First-principles data

Task: estimate the rev-vdW-DF2//r2SCAN+rVV10 result for the etch step Br(g) → Br (on its neighbour Si), with the surface's Si-Si parted (the first reaction of Br• near the Si-Si dimer bond of (*Si)2(*SiF)SiF) on Si(100)-(2×1), with one F on each dimer atom (1.18 nm² cell) (remark: r2SCAN+rVV10 missed its lab check on barriers; a barrierless path may exist; a lower path may exist; another bond may react more easily; its electronic state is in doubt; other bonds change too; semilocal DFT tends to lower or remove radicals' barriers; the etchant has already bound at the start; the path was followed in a higher electronic state; the saddle may be that of another motion; without the halogen atom's spin-orbit coupling).
Answer: ΔETS (relative to the separated reactants) -1.16 eV

Q: What does rev-vdW-DF2 give for the band of the scissor of NH2 bonded to Hf (2 modes per cell) at the reacting site after the step N-Hf(NH2)(NMe2)2* + NH3 → N-Hf(NH2)2(NMe2)* + HNMe2 (earlier: Hf(NMe2)4 binds at N-H and loses NMe2 as HNMe2, then NH3 replaces the grafted group's NMe2 with NH2, releasing HNMe2) on β-Si3N4(0001) covered with NH2 (6.0 nm⁻²) and NH (6.0 nm⁻²) (cell area 1.5 nm²) (remark: not checked against measurements; the product may have lower forms)?
A: The out-of-plane IR intensity per cell is 21 km/mol.

Task: estimate the r2SCAN meta-GGA result for an O atom (bonded to 2 In and 2 Zn; 2.61 Å from the defect) at an O vacancy (charge +2; the missing O was bonded to 4 In; nearest metals In at 2.1 Å, In at 2.3 Å, In at 2.5 Å, In at 2.6 Å and In at 3.3 Å) in amorphous In-Zn oxide (In:Zn = 2:1) (remark: such values missed their lab check; a learned potential made the glass).
Answer: C_Q(¹⁷O) 3.78 MHz and electric-field-gradient (EFG) asymmetry η 0.48

Q: What does G0W0@ωB97X-D3(BJ)//ωB97X-D3(BJ) give for gaseous RuI2(CO)2 (name: dicarbonyldiiodoruthenium) (remark: not checked against measurements)?
A: The vertical ionization energy from occupied level 7 (counted from the HOMO, degenerate levels as one) is 16.8 eV, the vertical ionization energy from occupied level 8 (counted from the HOMO, degenerate levels as one) is 17.0 eV, the vertical ionization energy from occupied level 9 (counted from the HOMO, degenerate levels as one) is 17.2 eV, the vertical ionization energy from occupied level 10 (counted from the HOMO, degenerate levels as one) is 17.5 eV, the vertical ionization energy from occupied level 11 (counted from the HOMO, degenerate levels as one) is 20.0 eV and the vertical ionization energy from occupied level 12 (counted from the HOMO, degenerate levels as one) is 20.7 eV.

Q: What does optB88-vdW//rev-vdW-DF2 give for CH2CH(CH2)N on Al-terminated NiAl(100) (remark: the same calculation in rev-vdW-DF2 missed its lab check)?
A: The formation energy (gas-phase references: CH4, NH3, H2) is 0.73 eV.

Q: What does PBEsol ΔSCF on r2SCAN+rVV10 geometries give for a C atom (in a molecule with no bond to the surface; bonded to H, 2 C and Ru; one of 5 alike) of intact adsorbed RuCpEt(CO)2 on amorphous SiO2 with 4.1 OH per nm² (coverage 0.69 per nm²) (remark: not checked against measurements; one small patch, and a learned potential made the glass; the surface is metastable, as it has a lower form)?
A: The core-level C 1s binding-energy shift (relative to C bonded to H, 2 C and Ru in gaseous RuCpEt(CO)2) is -0.57 eV.

Task: estimate the r2SCAN+rVV10 on r2SCAN geometries result for an extra Ag atom in amorphous Si3N4 (charge +2, Fermi level at mid-gap, mean over cells' lowest sites) (remark: not checked against measurements; a learned potential made the glass; charge or spin leaves the guest in some cells; the guest binds to a flaw of the glass in some cells).
Answer: dissolution energy relative to bulk Ag 3.52 eV and E_sol (ref. free Ag atom) 0.34 eV

Q: What does ωB97M-V//r2SCAN+rVV10 give for atomic N adsorbed on GaN(10-10), with one NH2 on each top Ga and one H on each top N (adsorbate loading of 1.01 per nm²) (remark: not checked against measurements; at best metastable, as a reacted form is lower in r2SCAN+rVV10)?
A: The adsorption energy, negative when adsorption is favourable is -1.01 eV and the adsorption energy per half N2 molecule consumed, free N2 as reference is 3.99 eV.

Q: What does r2SCAN meta-GGA give for Hf-site Ga near the a-HfO2/a-InGa3Zn2O8 interface (d = 1.7 Å from interface 1 into a-HfO2, local coordination 5 × O) (remark: one site in one model; shallow levels aren't counted)?
A: The equilibrium charge state over the entire bandgap of amorphous InGa3Zn2O8 is -1 e.

Q: What does HSE06 on r2SCAN geometries give for an O atom (bonded to 2 Ga and 1 Zn; 2.87 Å from the defect) at an O vacancy (charge 0; the missing O was bonded to 2 Ga and 1 Zn; nearest metals Ga at 1.5 Å, Ga at 1.5 Å, Zn at 2.3 Å, Ga at 2.9 Å and Ga at 3.3 Å) in amorphous gallium zinc oxide with an atomic Ga:Zn ratio of 2:1 (remark: such values missed their lab check; a learned potential made the glass)?
A: The C_Q(¹⁷O) is 5.29 MHz.

Task: estimate the LAK on r2SCAN geometries result for an In atom (bonded to 6 O; 2.57 Å from the defect) at interstitial H (charge +1; as a hydroxyl; nearest metals Zn at 2.2 Å, In at 2.6 Å, In at 2.7 Å, In at 2.7 Å and In at 2.9 Å) in amorphous In-Zn oxide (In:Zn = 1:1) (remark: such values missed their lab check, which had only other elements; a learned potential made the glass; the sign means little, as η is near 1).
Answer: ¹¹⁵In C_Q -221 MHz

Q: What does r2SCAN ΔSCF on r2SCAN+rVV10 geometries give for an Al atom (bonded to 3 C, and to Ge of the surface) of intact adsorbed AlEt3 on p(2×2) asymmetric-dimer reconstruction of clean Ge(100) (coverage = 0.78/nm2) (remark: not checked against measurements; at best metastable, as a reacted form is lower)?
A: The Al 2p3/2 core-level shift relative to Al bonded to 3 C in gas-phase AlEt3 is -2.54 eV, the initial-state part of the Al 2p3/2 shift (relative to Al bonded to 3 C in gaseous AlEt3) is -0.33 eV and the final-state (screening) part of the Al 2p3/2 shift (relative to Al bonded to 3 C in gaseous AlEt3) is -2.21 eV.